{"formula": "bilayer of WSSe (Se-W-S from the bottom) on MoSSe (S-Mo-Se from the bottom) in AbA BaB stacking", "case": "sites lettered from the bottom, anions in capitals, strained to a common lattice", "xc": "LDA", "remark": "not checked against measurements", "interlayer spacing between the facing atomic planes [Å]": 3.080, "electrostatic potential step (vacuum above minus below) [mV]": 62.4, "interlayer shear mode of rigid layers [cm-1]": 21.6, "interlayer breathing mode of rigid layers [cm-1]": 32.1}
{"formula": "AbA BcB-stacked MoS2 bilayer at 0° twist", "case": "at +1% biaxial strain, sites lettered from the bottom, anions in capitals", "xc": "rev-vdW-DF2", "remark": "not checked against measurements; sensitive to the choice of valence shells", "interlayer spacing between the facing atomic planes [Å]": 3.003}
{"formula": "antiparallel-stacked heterobilayer of CdBr2 atop InSe with the stacking sequence AbbA BaC", "case": "sites lettered from the bottom, anions in capitals, strained to a common lattice", "xc": "optB86b-vdW", "remark": "not checked against measurements; sensitive to the choice of valence shells", "interlayer spacing between the facing atomic planes [Å]": 3.130}
{"formula": "parallel heterobilayer of PtSe2 on HfS2 with AbC AbC stacking", "case": "sites lettered from the bottom, anions in capitals, strained to a common lattice", "xc": "rev-vdW-DF2", "remark": "not checked against measurements; sensitive to the choice of valence shells", "interlayer spacing between the facing atomic planes [Å]": 2.945}
{"formula": "AbA BcB-stacked MoSe2 bilayer at 0° twist", "case": "at +2% biaxial strain, sites lettered from the bottom, anions in capitals", "xc": "rev-vdW-DF2", "remark": "not checked against measurements; sensitive to the choice of valence shells", "interlayer spacing between the facing atomic planes [Å]": 3.112}
{"formula": "anti-aligned PtSe2 bilayer in the AbC AcB registry", "case": "at -2% biaxial strain, sites lettered from the bottom, anions in capitals", "xc": "optB86b-vdW", "remark": "not checked against measurements; sensitive to the choice of valence shells", "interlayer spacing between the facing atomic planes [Å]": 2.891}
{"formula": "a bilayer of H-WSTe (Te-W-S from the bottom) on MoSe2 in AbA BaB stacking", "case": "sites lettered from the bottom, anions in capitals, strained to a common lattice", "xc": "r2SCAN+rVV10", "remark": "not checked against measurements", "interlayer spacing between the facing atomic planes [Å]": 3.416, "electrostatic potential step (vacuum above minus below) [mV]": -1321.4, "interlayer shear mode of rigid layers [cm-1]": 17.2, "interlayer breathing mode of rigid layers [cm-1]": 27.6, "electron transfer from the lower layer to the upper [×10¹² cm⁻²]": -4.94}
{"formula": "antiparallel bilayer of GaS on H-MoTe2 in AbA BaaB stacking", "case": "sites lettered from the bottom, anions in capitals, strained to a common lattice", "xc": "r2SCAN+rVV10", "remark": "not checked against measurements", "interlayer spacing between the facing atomic planes [Å]": 3.416, "electrostatic potential step (vacuum above minus below) [mV]": 26.6, "interlayer shear mode of rigid layers [cm-1]": 15.1, "interlayer breathing mode of rigid layers [cm-1]": 27.3, "electron transfer from the lower layer to the upper [×10¹² cm⁻²]": -0.15}
{"formula": "parallel heterobilayer of SnS2 on ZrS2 with AbC AbC stacking", "case": "sites lettered from the bottom, anions in capitals, strained to a common lattice", "xc": "optB86b-vdW", "remark": "not checked against measurements; sensitive to the choice of valence shells", "interlayer spacing between the facing atomic planes [Å]": 2.922}
{"formula": "bilayer α-In2Se3 with AcBbA BcCaB stacking (tetrahedral sides facing each other)", "case": "at -2% biaxial strain, sites lettered from the bottom, anions in capitals", "xc": "LDA", "remark": "not checked against measurements; a layer's own planes slip at some shifts, so it may keep its form only by symmetry", "interlayer spacing between the facing atomic planes [Å]": 2.932, "electrostatic potential step (vacuum above minus below) [mV]": -19.6, "interlayer shear mode of rigid layers [cm-1]": 12.2, "interlayer breathing mode of rigid layers [cm-1]": 22.0, "mean electrostatic potential at the upper layer's atoms minus the lower's [mV]": -21.3}
{"formula": "a parallel bilayer of InSe in AbbA BccB stacking", "case": "under a vertical pressure of 1 GPa, sites lettered from the bottom, anions in capitals", "xc": "LDA", "remark": "not checked against measurements", "interlayer spacing between the facing atomic planes [Å]": 2.723, "electrostatic potential step (vacuum above minus below) [mV]": -18.6, "interlayer shear mode of rigid layers [cm-1]": 17.7, "interlayer breathing mode of rigid layers [cm-1]": 31.0, "mean electrostatic potential at the upper layer's atoms minus the lower's [mV]": -20.6}
{"formula": "AbC AcB-stacked antiparallel heterobilayer of PtSe2 on HfSe2", "case": "sites lettered from the bottom, anions in capitals, strained to a common lattice", "xc": "r2SCAN+rVV10", "remark": "not checked against measurements", "interlayer spacing between the facing atomic planes [Å]": 3.116, "electrostatic potential step (vacuum above minus below) [mV]": -31.9, "interlayer shear mode of rigid layers [cm-1]": 13.9, "interlayer breathing mode of rigid layers [cm-1]": 26.5, "electron transfer from the lower layer to the upper [×10¹² cm⁻²]": 1.13}